{"compound": "C2H2 on Ni-terminated δ-Ni2Si(100), indexed with b < a < c", "method": "r2SCAN+rVV10//rev-vdW-DF2", "remark": "the same calculation in rev-vdW-DF2 missed its lab check on binding energies", "free energy of adsorption with harmonic vibrational contributions at 200 °C and 10 Pa [eV]": -1.09, "free energy of adsorption with harmonic vibrational contributions at 300 °C and 10 Pa [eV]": -0.83, "free energy of adsorption with harmonic vibrational contributions at 400 °C and 10 Pa [eV]": -0.57}
{"compound": "cyclo[CH2CH2CH2CH2CHCH] adsorbed on Ru(10-15)", "method": "r2SCAN+rVV10//rev-vdW-DF2", "remark": "the same calculation in rev-vdW-DF2 missed its lab check on binding energies", "free energy of adsorption with harmonic vibrational contributions at 200 °C and 10 Pa [eV]": -0.97, "free energy of adsorption with harmonic vibrational contributions at 300 °C and 10 Pa [eV]": -0.71, "free energy of adsorption with harmonic vibrational contributions at 400 °C and 10 Pa [eV]": -0.45}
{"compound": "Mo(PF3)6 adsorbed on Mo(110)", "method": "r2SCAN+rVV10//rev-vdW-DF2", "remark": "the same calculation in rev-vdW-DF2 missed its lab check on binding energies", "free energy of adsorption with harmonic vibrational contributions at 200 °C and 10 Pa [eV]": 0.79, "free energy of adsorption with harmonic vibrational contributions at 300 °C and 10 Pa [eV]": 1.08, "free energy of adsorption with harmonic vibrational contributions at 400 °C and 10 Pa [eV]": 1.37}
{"compound": "chd adsorbed on Si-terminated hexagonal MoSi2(10-11)", "system": "chd: 1,3-cyclohexadiene", "method": "r2SCAN+rVV10//rev-vdW-DF2", "remark": "the same calculation in rev-vdW-DF2 missed its lab check on binding energies", "free energy of adsorption with harmonic vibrational contributions at 200 °C and 10 Pa [eV]": -0.32, "free energy of adsorption with harmonic vibrational contributions at 300 °C and 10 Pa [eV]": -0.04, "free energy of adsorption with harmonic vibrational contributions at 400 °C and 10 Pa [eV]": 0.24}
{"compound": "AlH3* on Ni(111)", "method": "r2SCAN+rVV10//rev-vdW-DF2", "remark": "the same calculation in rev-vdW-DF2 missed its lab check on binding energies", "free energy of adsorption with harmonic vibrational contributions at 200 °C and 10 Pa [eV]": -1.60, "free energy of adsorption with harmonic vibrational contributions at 300 °C and 10 Pa [eV]": -1.36, "free energy of adsorption with harmonic vibrational contributions at 400 °C and 10 Pa [eV]": -1.12}
{"compound": "N(CH3)3 adsorbed on Ir(111)", "method": "r2SCAN+rVV10//rev-vdW-DF2", "remark": "the same calculation in rev-vdW-DF2 missed its lab check on binding energies", "free energy of adsorption with harmonic vibrational contributions at 200 °C and 10 Pa [eV]": -0.37, "free energy of adsorption with harmonic vibrational contributions at 300 °C and 10 Pa [eV]": -0.11, "free energy of adsorption with harmonic vibrational contributions at 400 °C and 10 Pa [eV]": 0.15}
{"compound": "AlH(CH3)F adsorbed on Al-terminated RuAl(100)", "method": "optB88-vdW//rev-vdW-DF2", "remark": "the same calculation in rev-vdW-DF2 missed its lab check on binding energies", "free energy of adsorption with harmonic vibrational contributions at 200 °C and 10 Pa [eV]": -0.96, "free energy of adsorption with harmonic vibrational contributions at 300 °C and 10 Pa [eV]": -0.67, "free energy of adsorption with harmonic vibrational contributions at 400 °C and 10 Pa [eV]": -0.39}
{"compound": "CH3NH2 adspecies on the Al termination of Al3Ti(110)", "method": "optB88-vdW//rev-vdW-DF2", "remark": "the same calculation in rev-vdW-DF2 missed its lab check on binding energies", "free energy of adsorption with harmonic vibrational contributions at 200 °C and 10 Pa [eV]": 0.18, "free energy of adsorption with harmonic vibrational contributions at 300 °C and 10 Pa [eV]": 0.42, "free energy of adsorption with harmonic vibrational contributions at 400 °C and 10 Pa [eV]": 0.66}
{"compound": "Al(CH3)I2 adsorbate on γ-phase TiAl(110) with Al termination", "method": "r2SCAN+rVV10//rev-vdW-DF2", "remark": "the same calculation in rev-vdW-DF2 missed its lab check on binding energies; some starts fell apart, so it may be short-lived; the slab's lower magnetic state isn't used", "free energy of adsorption with harmonic vibrational contributions at 200 °C and 10 Pa [eV]": -0.66, "free energy of adsorption with harmonic vibrational contributions at 300 °C and 10 Pa [eV]": -0.38, "free energy of adsorption with harmonic vibrational contributions at 400 °C and 10 Pa [eV]": -0.11}
{"compound": "Al(CH2CHCH2)I2 on Al/Ni-terminated NiAl(110)", "method": "r2SCAN+rVV10//rev-vdW-DF2", "remark": "the same calculation in rev-vdW-DF2 missed its lab check on binding energies; a bond is so stretched that an adsorbate may be little more than its pieces; some starts fell apart, so it may be short-lived", "free energy of adsorption with harmonic vibrational contributions at 200 °C and 10 Pa [eV]": -1.15, "free energy of adsorption with harmonic vibrational contributions at 300 °C and 10 Pa [eV]": -0.86, "free energy of adsorption with harmonic vibrational contributions at 400 °C and 10 Pa [eV]": -0.58}
{"compound": "Cu(P(CH3)3)(acac) adsorbed on Al-terminated θ-CuAl2(001)", "system": "acac: acetylacetonate", "method": "optB88-vdW//rev-vdW-DF2", "remark": "the same calculation in rev-vdW-DF2 missed its lab check on binding energies; a bond is so stretched that an adsorbate may be little more than its pieces", "free energy of adsorption with harmonic vibrational contributions at 200 °C and 10 Pa [eV]": -2.38, "free energy of adsorption with harmonic vibrational contributions at 300 °C and 10 Pa [eV]": -2.05, "free energy of adsorption with harmonic vibrational contributions at 400 °C and 10 Pa [eV]": -1.72}
{"compound": "HN(CH3)2/C49-TiSi2(021) (Si-terminated, a < c < b)", "method": "rev-vdW-DF2", "remark": "this method missed its lab check on binding energies", "free energy of adsorption with harmonic vibrational contributions at 200 °C and 10 Pa [eV]": 0.17, "free energy of adsorption with harmonic vibrational contributions at 300 °C and 10 Pa [eV]": 0.42, "free energy of adsorption with harmonic vibrational contributions at 400 °C and 10 Pa [eV]": 0.67}
{"compound": "SiH3F on Si-terminated RhSi(011) (MnP prototype, axes b < a < c)", "method": "optB88-vdW//rev-vdW-DF2", "remark": "the same calculation in rev-vdW-DF2 missed its lab check on binding energies; some starts fell apart, so it may be short-lived", "free energy of adsorption with harmonic vibrational contributions at 200 °C and 10 Pa [eV]": 0.62, "free energy of adsorption with harmonic vibrational contributions at 300 °C and 10 Pa [eV]": 0.87, "free energy of adsorption with harmonic vibrational contributions at 400 °C and 10 Pa [eV]": 1.12}
{"compound": "O2 on Co/Si-terminated CoSi(100)", "method": "optB88-vdW//rev-vdW-DF2", "remark": "the same calculation in rev-vdW-DF2 missed its lab check on binding energies; some starts fell apart, so it may be short-lived", "free energy of adsorption with harmonic vibrational contributions at 200 °C and 10 Pa [eV]": -1.18, "free energy of adsorption with harmonic vibrational contributions at 300 °C and 10 Pa [eV]": -0.93, "free energy of adsorption with harmonic vibrational contributions at 400 °C and 10 Pa [eV]": -0.68}
{"compound": "SiF3I adspecies on the Si termination of Mo3Si(110)", "method": "rev-vdW-DF2", "remark": "this method missed its lab check on binding energies", "free energy of adsorption with harmonic vibrational contributions at 200 °C and 10 Pa [eV]": 0.73, "free energy of adsorption with harmonic vibrational contributions at 300 °C and 10 Pa [eV]": 0.97, "free energy of adsorption with harmonic vibrational contributions at 400 °C and 10 Pa [eV]": 1.20}
{"compound": "RhCl(PF3)2 on Al/Rh-terminated RhAl(110)", "method": "RPBE//rev-vdW-DF2", "remark": "the same calculation in rev-vdW-DF2 missed its lab check on binding energies; some starts fell apart, so it may be short-lived", "free energy of adsorption with harmonic vibrational contributions at 200 °C and 10 Pa [eV]": -0.18, "free energy of adsorption with harmonic vibrational contributions at 300 °C and 10 Pa [eV]": 0.10, "free energy of adsorption with harmonic vibrational contributions at 400 °C and 10 Pa [eV]": 0.37}
{"compound": "CFCOH adsorbed on Cu(111)", "method": "r2SCAN+rVV10//rev-vdW-DF2", "remark": "the same calculation in rev-vdW-DF2 missed its lab check on binding energies", "free energy of adsorption with harmonic vibrational contributions at 200 °C and 10 Pa [eV]": -1.82, "free energy of adsorption with harmonic vibrational contributions at 300 °C and 10 Pa [eV]": -1.54, "free energy of adsorption with harmonic vibrational contributions at 400 °C and 10 Pa [eV]": -1.26}
{"compound": "SiCl3I adspecies on the Si termination of NiSi2(111)", "method": "optB88-vdW//rev-vdW-DF2", "remark": "the same calculation in rev-vdW-DF2 missed its lab check on binding energies", "free energy of adsorption with harmonic vibrational contributions at 200 °C and 10 Pa [eV]": 0.66, "free energy of adsorption with harmonic vibrational contributions at 300 °C and 10 Pa [eV]": 0.92, "free energy of adsorption with harmonic vibrational contributions at 400 °C and 10 Pa [eV]": 1.17}
{"compound": "Al(pentane-2,4-dionato)(CH₃)₂ adsorbate on IrAl(110) with mixed Al/Ir termination", "system": "acac: acetylacetonate", "method": "rev-vdW-DF2", "remark": "this method missed its lab check on binding energies; a bond is so stretched that an adsorbate may be little more than its pieces", "free energy of adsorption with harmonic vibrational contributions at 200 °C and 10 Pa [eV]": -0.13, "free energy of adsorption with harmonic vibrational contributions at 300 °C and 10 Pa [eV]": 0.25, "free energy of adsorption with harmonic vibrational contributions at 400 °C and 10 Pa [eV]": 0.62}
{"compound": "MoOCl on Mo/N-terminated β-Mo2N(001)", "method": "rev-vdW-DF2", "remark": "this method missed its lab check on binding energies", "free energy of adsorption with harmonic vibrational contributions at 200 °C and 10 Pa [eV]": -4.45, "free energy of adsorption with harmonic vibrational contributions at 300 °C and 10 Pa [eV]": -4.15, "free energy of adsorption with harmonic vibrational contributions at 400 °C and 10 Pa [eV]": -3.85}
{"compound": "SiH3CH3* on W(110)", "method": "optB88-vdW//rev-vdW-DF2", "remark": "the same calculation in rev-vdW-DF2 missed its lab check on binding energies", "free energy of adsorption with harmonic vibrational contributions at 200 °C and 10 Pa [eV]": -1.44, "free energy of adsorption with harmonic vibrational contributions at 300 °C and 10 Pa [eV]": -1.19, "free energy of adsorption with harmonic vibrational contributions at 400 °C and 10 Pa [eV]": -0.94}
{"compound": "CH3Cl adspecies on the Si termination of NbSi2(10-12)", "method": "r2SCAN+rVV10//rev-vdW-DF2", "remark": "the same calculation in rev-vdW-DF2 missed its lab check on binding energies", "free energy of adsorption with harmonic vibrational contributions at 200 °C and 10 Pa [eV]": 0.65, "free energy of adsorption with harmonic vibrational contributions at 300 °C and 10 Pa [eV]": 0.87, "free energy of adsorption with harmonic vibrational contributions at 400 °C and 10 Pa [eV]": 1.08}
{"compound": "atomic Cl adsorbed on Ni/Si-terminated NiSi(111)", "method": "optB88-vdW//rev-vdW-DF2", "remark": "the same calculation in rev-vdW-DF2 missed its lab check on binding energies", "free energy of adsorption with harmonic vibrational contributions at 200 °C and 10 Pa [eV]": -2.83, "free energy of adsorption with harmonic vibrational contributions at 300 °C and 10 Pa [eV]": -2.63, "free energy of adsorption with harmonic vibrational contributions at 400 °C and 10 Pa [eV]": -2.43}